| Compound | Space group | Theory | Remark | Magnetic moment [μB/atom] |
|---|---|---|---|---|
| LiGdMg2(BF4)8 | C2/m | r2SCAN+rVV10 | the magnetic order is undecided | 0.16 |
| ZnCaAsF | R3̄m | r2SCAN | - | 0.00 |
| Lu₃AsSe₃ | I4₁32 | r2SCAN | - | 0.00 |
| LaReO₇C | Pca2₁ | r2SCAN+rVV10 | - | 0.00 |
| Ni₃Sr₄O₁₀ | Pbca | r2SCAN | - | 0.00 |
| MoTi₁₅CuY₁₅O₅₆ | C2 | r2SCAN | - | 0.00 |
| CsAu4Sb12 | Im-3 | r2SCAN | - | 0.00 |
| TaYO₄ | I4₁/amd | r2SCAN | - | 0.00 |
| AlZn₁₄Cd | P6̄m2 | r2SCAN+rVV10 | - | 0.00 |
| VScO₄ | P2/c | r2SCAN+U | - | 0.00 |
| ordered AgIn₀.₅Ga₀.₅TeSe | C2 | r2SCAN+rVV10 | - | 0.00 |
| Na2MoO4 | P-1 | r2SCAN | - | 0.00 |